{"formula": "GaInAsSb", "sg": "P3m1, no. 156", "xc": "PBEsol", "crystal density [g/cc]": 5.562, "average nearest-neighbor distance [angstrom]": 2.594, "unit-cell parameter a [angstrom]": 4.298, "unit-cell edge length c [angstrom]": 14.23, "mean distance between the arsenic site and the 4 closest atoms [angstrom]": 2.595}